We ran rev-vdW-DF2 on CHC-covered Si-terminated NbSi2(10-12) (slab cell with a surface area of 1.53 nm²) (remark: the surface itself rearranges; at best metastable in rev-vdW-DF2) and found that its WF at 12.4 per nm² is 3.44 eV and its mean atoms-in-molecules (Bader) net charge per adsorbate at 12.4 per square nanometre is -1.66 e. When an O atom (of a hydroxyl; neighbours Ga at 1.85 Å (which has 4 O), In at 2.21 Å (5 O); H at 0.967 Å; 0.97 Å from the defect) at interstitial H (charge +1; as a hydroxyl; nearest metals Ga at 2.5 Å, In at 2.7 Å, Zn at 3.0 Å, In at 3.2 Å and Ga at 3.6 Å) in amorphous InGaZnO4 quenched at 270 K/ps is calculated with HSE06 on r2SCAN geometries (remark: such values missed their lab check; a learned potential made the glass; the sign means little, as η is near 1), the ¹⁷O QCC (C_Q) is 7.21 MHz and the EFG asymmetry parameter η is 0.94. We ran harmonic transition-state theory on RPBE//rev-vdW-DF2 on the reaction Ti(CH3)2Cp2* → Ti(cyclo[CCHCHCHCH])(CH3)2(Cp)* + H* on Si-terminated C54-TiSi2(111) precovered with 17.6 Ti per nm² (1.82 nm² cell) (remark: the program warned about an electronic state; it may split as it lands; the barrier may be too low, as DFT didn't follow the whole path; may be too fast, as any rise to the separated fragments isn't counted) and found that its base-10 logarithm of the forward reaction rate constant in s⁻¹ at 200 °C is 12.8, its base-10 logarithm of the forward reaction rate constant in s⁻¹ at 300 °C is 12.9 and its base-10 logarithm of the forward reaction rate constant in s⁻¹ at 400 °C is 13.0. When a near-interface Si dangling-bond defect backed by one N and two C at nitrided SiO2 on 4H-SiC(11-20) (0.6 Å into the 4H-SiC from interface 2, total charge +1, reaction: Si-H + H in a bond of the channel → bare Si + H2) is calculated with r2SCAN + transition-state theory with a kT/h prefactor (remark: one path at one site in one model; the bonds that change differ from those named; the same calculation in HSE06 missed its lab check), the log10(kf/s⁻¹) with zero-point energy correction at 125 °C is 2.4, the log10(kf/s⁻¹) with zero-point energy correction at 400 °C is 6.9, the log10 of the ZPE-corrected reverse rate constant in s⁻¹ at 125 °C is 0.1 and the log10 of the ZPE-corrected reverse rate constant in s⁻¹ at 400 °C is 5.6.